| Formula | Space group | System | Theory | Remark | Result |
|---|---|---|---|---|---|
| (001) Br$_{2}$I$_{4}$Rb$_{2}$Tc surface | C2/m | 12.6 Å film | LDA | - | electronic DOS in a window of about ±0.2 eV centered on the Fermi energy 1.348 states/eV per atom |
| AuGeTe$_{4}$ | - | (100) thin film, about 10 Å thick (on the ordered crystal's own axes), with Se for the outermost Te | HSE06 | doubtful | electronic DOS in a window of about ±0.2 eV centered on the Fermi energy 0.373 states/eV per atom |
| Cu$_{4}$Pt | I4/mmm | - | PBEsol | - | electronic DOS in a window of about ±0.2 eV centered on the Fermi energy 0.347 states/eV per atom |
| palladium tetrafluoride (PdF$_{4}$) | Cmce | 2D slab, 3 layers | r2SCAN+D3(BJ)-ATM | - | electronic DOS in a window of about ±0.2 eV centered on the Fermi energy 0.441 states/eV per atom |
| FePt$_{5}$ | P4/mmm | - | SCAN+rVV10 | - | electronic DOS in a window of about ±0.2 eV centered on the Fermi energy 1.187 states/eV per atom; spin polarisation in the vicinity of the Fermi level -0.70 %; largest atomic spin magnetic moment 3.284 Bohr magnetons |
| (001) MoTi surface | Pmmn | 8.9 Å film | HSE06 | - | electronic DOS in a window of about ±0.2 eV centered on the Fermi energy 1.101 states/eV per atom |
| (10$\bar{1}$0) B$_{6}$Nb$_{2}$Y surface | P6/mmm | 4.7 Å film | r²SCAN | - | electronic DOS in a window of about ±0.2 eV centered on the Fermi energy 0.500 states/eV per atom |
| (001) Hf$_{2}$N$_{3}$Ti$_{2}$ surface | C2/m | 5.1 Å film | r2SCAN+rVV10+SOC | - | electronic DOS in a window of about ±0.2 eV centered on the Fermi energy 0.749 states/eV per atom |